Simulation summary

Ca4MgSn3 in I4/mcm
functional: r2SCAN+rVV10
hyperbolic bandwidth: 0.07 eV
metric chroma (C*): 4
lightness in CIE L*a*b* colour space: 75.9
CIELAB a*: -4
yellowness (b*): 1
plasma energy (minimum over polarisation directions): 1.93 eV

NaMnSi2O6 in C2/c
functional: Boltzmann equation in r2SCAN+U
off-diagonal share of the phonon thermal conductivity at 300 K in an r2SCAN+U BTE calculation: 7.26 %
mean relative phonon linewidth at 300 K (r2SCAN+U): 1.5 %

LuOs2Si2 in I4/mmm
functional: DFT (r2SCAN)
compression modulus: 187 GPa

VPt8 in I4/mmm
functional: DFT (r2SCAN)
remark: the magnetic order is undecided
highest magnetic moment on any atom: 0.58 μB
magnetization: 0.01 T
absolute value of the spin polarization at E_F: 13 %
energy of the lowest non-ferromagnetic order relative to the ferromagnetic state: 2 meV per magnetic atom

zirconium tungstate in P213
functional: r2SCANh
formation energy from the elements: -2.64 eV/atom

CsCdP in P4/nmm
functional: MPB, on r2SCAN with the gap of HSE06
smallest centre-to-centre separation of a waveguide pair at λ = 1550 nm: 1293 nm

RbIn3S5 in P2/m
functional: HSE06, with r2SCAN's spin-orbit correction
computed band gap energy E_g of the photodiode material: 2.11 eV

Zn2BeO3 in Imm2
functional: perturbation theory (r2SCAN)
high-frequency dielectric constant used as input to AMSET: 3.8